Simulation summary

We ran r2SCAN+D3(BJ)-ATM on hexagonal BaCdOS (#186) (remark: doubtful) and found that its hole mass (harmonic mean over directions) is 1.125 m_e.
When tetragonal Ge2Hf2NiPt (#115) is calculated with TASK, the hole mass (harmonic mean over directions) is 0.362 m_e.